Simulation summary

GeN4O2Si3 (space group P1, No. 1)
functional: GGA-PBEsol
ΔE_mix vs. Cmc21 Ge2N2O and Cmc21 Si2N2O: 1.695 meV per atom